HSE06 run on NbSeS in #164 finished: magnitude of the largest Nb magnetic moment within atomic spheres = 0.53 μB
r2SCAN run on Ba7Ru4O15Br2 in R-3m finished: colour parameter L* = 45, a* = -5, CIELAB yellow-blue coordinate b* = -6, chroma (C*ab) = 7
r2SCAN+U run on Ca2YFe3Sn2O12 in P1 finished: nearest-neighbour bond length d(Fe–O) = 1.86 Å, nearest-neighbour bond length d(Sn–O) = 1.93 Å, nearest-neighbour bond length d(Y–O) = 2.31 Å, nearest-neighbour bond length d(Ca–O) = 2.35 Å
r2SCAN run on Ga4Cu3Sc2 in #64 finished: colour parameter L* = 79, a* = 4, CIELAB yellow-blue coordinate b* = 7, chroma (C*ab) = 9
r2SCAN run on NaGdOSe in I-4m2 finished: average Bader volume per Na atom = 9.9 Å^3, average Bader volume per Gd atom = 16.9 Å^3, average Bader volume per O atom = 15.0 Å^3, average Bader volume per Se atom = 43.4 Å^3
r2SCAN+U shifted to the HSE06 gap run on MnGeO4 in #65 finished: refractive index n (λ → ∞) = 2.37, high-frequency relative permittivity = 5.62, n(589 nm) = 2.50, optical anisotropy Δn in the long-wavelength limit = 0.191, refractive-index anisotropy at 589 nm = 0.215, absorption threshold for vertical transitions at α = 1 μm⁻¹ = 3.12 eV
r2SCAN run on RuMgB2 in #62 finished: magnitude of e²qQ/h at the Ru site = 70.5 MHz, highest nuclear quadrupole resonance frequency of ruthenium = 21.0 MHz, principal component of the electric field gradient at the boron site = -0.82 ×10²¹ V/m², η of the EFG at B = 0.47, magnitude of e²qQ/h at the B site = 0.802 MHz, highest nuclear quadrupole resonance frequency of boron = 0.416 MHz
r2SCAN run on ReMg4N5 in #79 finished: in-plane (ab) electron effective mass = 2.7 mₑ, me*[001] = 5.7 mₑ